{"formula": "Sc4Ag2CuAl", "sg": "R-3m", "case": "(11-20) surface, 11.8 Å film", "xc": "DFT-PBEsol", "γ_surf [J m-2]": 1.35}
{"formula": "V3Mo", "sg": "Cmcm", "case": "(001) face, slab thickness = 6.4 Å", "xc": "PET-OMat-S (machine-learned potential)", "γ_surf [J m-2]": 2.49}
{"formula": "Pd4Cu3Ga2", "sg": "P-3m1", "case": "(10-10) face, slab thickness = 10.9 Å", "xc": "PET-OMat-S (machine-learned potential)", "γ_surf [J m-2]": 1.42}
{"formula": "Li2O", "sg": "Pnma", "case": "(001) surface, 5.8 Å film", "xc": "PET-OMAD-S (machine-learned potential)", "γ_surf [J m-2]": 0.57}
{"formula": "Cd2P3I", "sg": "C2/c", "case": "(010) surface, 9.3 Å film", "xc": "DFT-PBEsol", "γ_surf [J m-2]": 0.80}
{"formula": "ordered In0.25Ga0.75As0.25Sb0.75", "sg": "R3m", "case": "(11-20) face, slab thickness = 10.8 Å", "xc": "DFT-PBEsol", "γ_surf [J m-2]": 0.46}
{"formula": "ordered InP0.5Sb0.5", "sg": "Cm", "case": "(010) face, slab thickness = 4.4 Å", "xc": "HISS+SOC", "remark": "doubtful: it includes the strain energy of another functional's geometry", "γ_surf [J m-2]": 0.45}
{"formula": "K3LaBr6", "sg": "R-3", "case": "(11-20) face, slab thickness = 8.2 Å", "xc": "DFT-r2SCAN", "γ_surf [J m-2]": 0.16}
{"formula": "Co2Pt", "sg": "I4/mmm", "case": "(110) face, slab thickness = 9.3 Å", "xc": "MACE-MPA-0 (machine-learned potential)", "γ_surf [J m-2]": 2.14}
{"formula": "BaGaGeH", "sg": "P3m1", "case": "(11-20) face, slab thickness = 10.8 Å", "xc": "r2SCAN+D3(BJ)", "γ_surf [J m-2]": 0.86}
{"formula": "BiVO4", "sg": "C2", "case": "(100) face, slab thickness = 12.6 Å", "xc": "DFT-HSE06", "γ_surf [J m-2]": 0.31}
{"formula": "Mg4ZnGa", "sg": "P4/mmm", "case": "(110) face, slab thickness = 9.2 Å", "xc": "DFT-PBEsol", "γ_surf [J m-2]": 0.76}
{"formula": "GdCd3", "sg": "P6_3/mmc", "case": "(0001) face, slab thickness = 7.4 Å", "xc": "DFT-HSE06", "remark": "doubtful: it includes the strain energy of another functional's geometry", "γ_surf [J m-2]": 0.82}
{"formula": "ordered CdS0.75Te0.25", "sg": "Cm", "case": "(010) face, slab thickness = 4.2 Å", "xc": "DFT-HSE06", "γ_surf [J m-2]": 0.23}
{"formula": "Y5Ir2", "sg": "C2/c", "case": "(001) face, slab thickness = 7.1 Å", "xc": "DFT-HSE06", "remark": "doubtful: it includes the strain energy of another functional's geometry", "γ_surf [J m-2]": 1.19}
{"formula": "VRuIrGa", "sg": "F-43m", "case": "(110) face, slab thickness = 4.2 Å", "xc": "BEEF-vdW", "remark": "doubtful: it includes the strain energy of another functional's geometry", "γ_surf [J m-2]": 1.82}
{"formula": "AcSCl", "sg": "F-43m", "case": "(110) face, slab thickness = 17.2 Å", "xc": "DFT-r2SCAN", "γ_surf [J m-2]": 0.51}
{"formula": "YSc2Ir3", "sg": "P4/mmm", "case": "(110) face, slab thickness = 9.1 Å", "xc": "PET-OMat-S (machine-learned potential)", "γ_surf [J m-2]": 1.55}
{"formula": "CaPtSi", "sg": "P2_1/c", "case": "(010) face, slab thickness = 11.5 Å", "xc": "DFT-PBEsol", "γ_surf [J m-2]": 1.19}
{"formula": "RhCu5", "sg": "Cmmm", "case": "(100) face, slab thickness = 5.5 Å", "xc": "r2SCAN+SOC", "remark": "doubtful: it includes the strain energy of another functional's geometry", "γ_surf [J m-2]": 1.93}
{"formula": "ScPtAg", "sg": "P4/nmm", "case": "(100) face, slab thickness = 8.7 Å", "xc": "r2SCAN+SOC", "remark": "doubtful: it includes the strain energy of another functional's geometry", "γ_surf [J m-2]": 1.60}
{"formula": "Pd2Ge3", "sg": "Pnma", "case": "(001) surface, 12.6 Å film", "xc": "r2SCAN+SOC", "remark": "doubtful: it includes the strain energy of another functional's geometry", "γ_surf [J m-2]": 1.13}
{"formula": "ZrCuGe", "sg": "P4/nmm", "case": "(001) face, slab thickness = 20.0 Å", "xc": "DFT-r2SCAN", "γ_surf [J m-2]": 1.96}
{"formula": "K2HgGeSe4", "sg": "I-42m", "case": "(100) face, slab thickness = 4.0 Å", "xc": "vdW-DF3-opt1", "remark": "doubtful: it includes the strain energy of another functional's geometry", "γ_surf [J m-2]": 0.34}